Computed values

| Crystal | Space group | Method | Energy of formation [eV per atom] |
|---|---|---|---|
| monoclinic SrYSnSb3 | Pm, monoclinic | r2SCAN | -0.8 |